Calculated properties

According to HSE06, Li2CdSnS4 (space group Pmn21) has a calculated smallest direct band-gap energy Eg,dir of 3.10 eV. In the lab, it shows an optical gap of 3.26 eV (diffuse-reflectance spectroscopy).
According to HSE06, zeta-Nb₂O₅ has a calculated smallest direct band-gap energy Eg,dir of 4.22 eV. When Nb2O5 (orthorhombic, Pbam) is measured, the band gap is 3.5 eV.
At the HSE06 level, hexagonal Ga₄SiC₄ (space group P6₃mc) shows a calculated smallest direct band-gap energy Eg,dir of 2.76 eV and a calculated band gap including spin-orbit coupling of 1.66 eV.
At the HSE06 level, rhombohedral DySbTe₃ (space group R3m) (remark: 4f levels left out) shows a calculated smallest direct band-gap energy Eg,dir of 1.00 eV and a calculated band gap including spin-orbit coupling of 0.48 eV.